Calculated properties

bare Cu(100) surface, ordered monolayer of the carboxylic acid C7HF5O2 (R-COOH → RCOO* + ½ H2, R = pentafluorophenyl), 3.16 molecules per nm², 2 per cell by BEEF-vdW on rev-vdW-DF2 geometries (remark: this kind of calculation missed its lab check; such changes were mostly too negative) → change in work function on coating 0.29 eV
clean NiAl(110) surface, ordered monolayer of the thiol C12H10S (R-SH → RS* + ½ H2, R = biphenyl-4-yl), 4.33 molecules per nm², 2 per cell by BEEF-vdW on rev-vdW-DF2 geometries (remark: this kind of calculation missed its lab check; such changes were mostly too negative) → change in work function on coating -1.33 eV
pristine m-HfO₂(001), ordered monolayer of the thiol C6HF5S (R-SH → RS* + H*, R = pentafluorophenyl, H* on a surface anion), 2.53 molecules per nm², 2 per cell by BEEF-vdW on rev-vdW-DF2 geometries (remark: this kind of calculation missed its lab check; such changes were mostly too negative; the surface may rebuild to a lower form; includes a rearrangement of the surface) → change in work function on coating (the step in the vacuum level, with no band bending) 0.66 eV
bare CoSi2(111), ending in a Si-Co-Si trilayer, ordered monolayer of the carboxylic acid C19H38O2 (R-COOH → RCOO* + ½ H2, R = octadecyl), 3.28 molecules per nm², 2 per cell by rev-vdW-DF2 (remark: this kind of calculation missed its lab check; such changes were mostly too negative) → change in work function on coating -2.23 eV